DFT results

Formula, Space group, Method, Result
CsNaCuI3, Cmcm, r2SCAN+rVV10, lowest optical phonon frequency 27 1/cm; maximum zone-center phonon frequency with LO-TO splitting 195 1/cm; ν(Cu) for oscillation in unison with its own images 98 1/cm
InTlSe2, P2/m, r2SCAN+rVV10, lowest optical phonon frequency 20 1/cm; maximum zone-center phonon frequency with LO-TO splitting 195 1/cm
TaWO7Cl, P-1, r2SCAN+rVV10, lowest optical phonon frequency 46 1/cm; maximum zone-center phonon frequency with LO-TO splitting 996 1/cm; total width of the hyperbolic bands 752 1/cm; ω_min of the polar optical modes 64 1/cm
rock-salt TlCl, Fm-3m, r2SCAN+rVV10, lowest optical phonon frequency 85 1/cm; maximum zone-center phonon frequency with LO-TO splitting 167 1/cm
NbKB2O6, Cc, r2SCAN+rVV10, lowest optical phonon frequency 67 1/cm; maximum zone-center phonon frequency with LO-TO splitting 1507 1/cm; total width of the hyperbolic bands 732 1/cm; ω_min of the polar optical modes 68 1/cm
Sr2BrCl3, Pn-3m, r2SCAN+rVV10, lowest optical phonon frequency 49 1/cm; maximum phonon frequency ω_max 217 1/cm
TiO5C4, P4, r2SCAN+rVV10, lowest optical phonon frequency 156 1/cm; maximum zone-center phonon frequency with LO-TO splitting 1852 1/cm; total width of the hyperbolic bands 570 1/cm; ω_min of the polar optical modes 200 1/cm
TaO2I, Cm, r2SCAN+rVV10, lowest optical phonon frequency 3 1/cm; maximum zone-center phonon frequency with LO-TO splitting 800 1/cm
PbTlPS4, Pnma, r2SCAN+rVV10, lowest optical phonon frequency -29 1/cm; maximum zone-center phonon frequency with LO-TO splitting 575 1/cm
K3F7, C2/m, r2SCAN+rVV10, lowest optical phonon frequency 66 1/cm; maximum zone-center phonon frequency with LO-TO splitting 616 1/cm; total width of the hyperbolic bands 358 1/cm
WAl2O6, P-31m, r2SCAN+rVV10, lowest optical phonon frequency 267 1/cm; ω_min of the polar optical modes 267 1/cm; Reststrahlen band width (Re ε < 0) within 30–330 cm⁻¹ 23 1/cm
VO4Cl, P1, r2SCAN+rVV10, lowest optical phonon frequency 105 1/cm; maximum zone-center phonon frequency with LO-TO splitting 1029 1/cm; total width of the hyperbolic bands 635 1/cm; ω_min of the polar optical modes 105 1/cm